bare β-Ga2O3(010), surface Ga atom (bonded to 3 O, and to F of the adsorbate; 0.1 Å above the adsorbate-free surface's top heavy atom) beside reacted MoF6 (split into F4Mo (on Ga and O) and 2 × F (on Ga)), coverage 0.73 per nm² by r²SCAN ΔSCF on r²SCAN+rVV10 geometries (remark: its lab check passed, but had no case like this; the surface is metastable, as it has a lower form; its calibration, in a metal, may not carry over; other products may be lower) -> core-level Ga 2p3/2 binding energy (from the vacuum level of the adsorbate-free surface, calibrated to one measured line) 1122.62 eV